Calculated properties

According to optB88-vdW//rev-vdW-DF2, the reaction SiHI3* → SiHI2* + I* on Ni-terminated δ-Ni2Si(100) (axes b < a < c) precovered with 2.9 PF3 per nm² (simulation cell of 1.05 nm² in the surface plane) (remark: the same calculation in rev-vdW-DF2 missed its lab check on clean surfaces' barriers; the layer rearranges into a higher form than its reference, and a lower one may exist) has a reverse barrier referenced to the products adsorbed separately of 1.20 eV and an apparent activation energy relative to the gas-phase reactant of -2.12 eV.
At the RPBE//rev-vdW-DF2 level, decomposition of Si3H8* to SiH3SiHSiH3* + H* on Co/Si-terminated CoSi(100) preloaded with 1.9 (EtCp)/nm² (simulation cell of 1.56 nm² in the surface plane) (remark: the barrier may be too high, as the path starts above the reactants' lowest state) shows a reverse barrier referenced to the products adsorbed separately of 0.89 eV and an apparent activation energy relative to the gas-phase reactant of -0.65 eV.
According to RPBE//rev-vdW-DF2, the reaction CH3CH2OH* → CH3CHOH* + H* on Rh(111) precovered with 1.9 (EtCp) per nm² (1.57 nm² cell) has a reverse barrier referenced to the products adsorbed separately of 0.70 eV.
At the optB88-vdW//rev-vdW-DF2 level, HCOOH* → CHOH* + O* on Ru(0001) precovered with 2.9 PF3/nm² (simulation cell of 1.02 nm² in the surface plane) (remark: the same calculation in rev-vdW-DF2 missed its lab check on clean surfaces' barriers; an adsorbed state may be short-lived) shows a reverse barrier referenced to the products adsorbed separately of 1.24 eV.
According to optB88-vdW//rev-vdW-DF2, SiHCl3(ads) → SiHCl2(ads) + Cl(ads) on NbSi2(10-12) (Si termination, Si precoverage 13.7 nm⁻²) (simulation cell of 1.53 nm² in the surface plane) (remark: the same calculation in rev-vdW-DF2 missed its lab check on clean surfaces' barriers; the surface itself rearranges; the layer has a lower arrangement that the search missed) has a reverse barrier referenced to the products adsorbed separately of 1.99 eV.
At the RPBE//rev-vdW-DF2 level, SiH2I2(ads) → SiHI2(ads) + H(ads) on Si-terminated IrSi(011), axes b < a < c, at an F precoverage of 5.1 nm⁻² (simulation cell of 1.57 nm² in the surface plane) (remark: the saddle is mainly another motion than the bond's breaking) shows a reverse barrier referenced to the products adsorbed separately of 1.42 eV.
At the optB88-vdW//rev-vdW-DF2 level, Si2H6* → 2 SiH3* on Si-terminated tetragonal MoSi2(112) with 19.4 Mo/nm² preadsorbed (simulation cell of 1.24 nm² in the surface plane) (remark: the same calculation in rev-vdW-DF2 missed its lab check on clean surfaces' barriers; the surface itself rearranges; an adsorbed state may be short-lived; the layer rearranges into a lower form than its reference; the path may rise further; only an estimate, as no saddle converged; further bonds break past the saddle) shows a reverse barrier referenced to the products adsorbed separately of 1.65 eV.
At the r2SCAN+rVV10//rev-vdW-DF2 level, the transfer of one hydrogen atom from NH3* to the surface, leaving NH2*, on Mo(321) initially covered with 2.4 Cp rings/nm² (simulation cell of 1.67 nm² in the surface plane) (remark: the same calculation in rev-vdW-DF2 missed its lab check on clean surfaces' barriers; the layer rearranges into a lower form than its reference; the layer has a lower arrangement that the search missed) shows a reverse barrier referenced to the products adsorbed separately of 2.26 eV.
According to RPBE//rev-vdW-DF2, the reaction AlH(CH3)2* → AlH(CH3)* + CH3* on Al/Ni-terminated NiAl(110) precovered with 22.4 Ni per nm² (0.94 nm² cell) (remark: an adsorbed state may be short-lived; the surface itself rearranges; the program warned about an electronic state; the layer rearranges into a lower form than its reference) has a reverse barrier referenced to the products adsorbed separately of 0.78 eV.
According to r2SCAN+rVV10//rev-vdW-DF2, the Si3H8* → SiH3SiH2SiH2* + H* step on a NiSi(111) slab with Ni/Si termination and 1.3 iPr-amd per nm² already adsorbed (1.54 nm² cell, iPr-amd: N,N'-diisopropylacetamidinate) (remark: the same calculation in rev-vdW-DF2 missed its lab check on clean surfaces' barriers; getting through the layer probably has a higher barrier; the top lies below the separated reactants or products) has a reverse barrier referenced to the products adsorbed separately of 1.40 eV and an apparent activation energy relative to the gas-phase reactant of -0.67 eV.
According to rev-vdW-DF2, the reaction C6H6* → cyclo[CCHCHCHCHCH]* + H* on Si-terminated tetragonal WSi2(112) precovered with 14.5 Si per nm² (simulation cell of 1.24 nm² in the surface plane) (remark: this method missed its lab check on clean surfaces' barriers; the surface itself rearranges; the layer rearranges into a lower form than its reference; the search may have missed a lower arrangement of the layer) has a reverse barrier referenced to the products adsorbed separately of 1.62 eV.
At the RPBE//rev-vdW-DF2 level, SiH2Cl2* → SiHCl2* + H* on I-precovered, Si-terminated TaSi2(10-12) (6.5 I/nm²) (simulation cell of 1.53 nm² in the surface plane) (remark: the surface itself rearranges; the layer rearranges into a higher form than its reference, and a lower one may exist; an adsorbed state may be short-lived; the barrier may be too high, as the path starts above the reactants' lowest state; the search may have missed a lower arrangement of the layer) shows a reverse barrier referenced to the products adsorbed separately of 2.22 eV.
According to optB88-vdW//rev-vdW-DF2, the CuI* → Cu* + I* step on aluminum-terminated θ-CuAl2(001) carrying an extra 15.7 adsorbed Al per nm² (simulation cell of 1.46 nm² in the surface plane) (remark: the same calculation in rev-vdW-DF2 missed its lab check on clean surfaces' barriers; the surface itself rearranges; an adsorbed state may be short-lived) has a reverse barrier referenced to the products adsorbed separately of 0.18 eV.
At the r2SCAN+rVV10//rev-vdW-DF2 level, SiHCl3* → SiCl3* + H* on Ni-precovered, Si-terminated NiSi2(111) (15.6 Ni/nm²) (simulation cell of 1.15 nm² in the surface plane) (remark: the same calculation in rev-vdW-DF2 missed its lab check on clean surfaces' barriers; only an estimate, as no saddle converged; a reactant or product has no intact minimum; the top lies below the separated reactants or products) shows a reverse barrier referenced to the products adsorbed separately of -0.02 eV, an apparent activation energy relative to the gas-phase reactant of -1.95 eV and a ΔE_a,app (covered − clean), with gas-phase reference states of -2.15 eV.
At the r2SCAN+rVV10//rev-vdW-DF2 level, the reaction CH3* → CH2* + H* on Si-terminated Mo3Si(110) precovered with 7.4 CH3 per nm² (simulation cell of 1.35 nm² in the surface plane) (remark: the same calculation in rev-vdW-DF2 missed its lab check on clean surfaces' barriers; the layer rearranges into a lower form than its reference; the layer has a lower arrangement that the search missed; the barrier may be too high, as the path starts above the reactants' lowest state) shows a reverse barrier referenced to the products adsorbed separately of 0.68 eV.
According to RPBE//rev-vdW-DF2, the reaction SiH3N(CH3)2* → N(CH3)2* + SiH3* on Ru/Si-terminated CsCl-type RuSi(110) precovered with 14.4 Si per nm² (simulation cell of 0.97 nm² in the surface plane) (remark: the surface itself rearranges) has a reverse barrier referenced to the products adsorbed separately of 1.44 eV.
At the optB88-vdW//rev-vdW-DF2 level, the surface reaction N2(ad) → 2 N(ad) on Ir(111) with coadsorbed NH (7.8 nm⁻²) (simulation cell of 1.03 nm² in the surface plane) (remark: the same calculation in rev-vdW-DF2 missed its lab check on clean surfaces' barriers; the layer has a lower arrangement that the search missed; the layer rearranges into a higher form than its reference, and a lower one may exist) shows a reverse barrier referenced to the products adsorbed separately of 1.85 eV, an apparent activation energy relative to the gas-phase reactant of 3.22 eV and a ΔE_a,app (covered − clean), with gas-phase reference states of 1.28 eV.
At the r2SCAN+rVV10//rev-vdW-DF2 level, decomposition of HCN* to CH* + N* on Al/Sc-terminated Al3Sc(111) preloaded with 12.1 N/nm² (simulation cell of 1.16 nm² in the surface plane) (remark: the same calculation in rev-vdW-DF2 missed its lab check on clean surfaces' barriers; the surface itself rearranges; the layer rearranges into a higher form than its reference, and a lower one may exist; the layer rearranges into a lower form than its reference; the layer has a lower arrangement that the search missed; may include a further rebuilding of the surface) shows a reverse barrier referenced to the products adsorbed separately of 2.42 eV.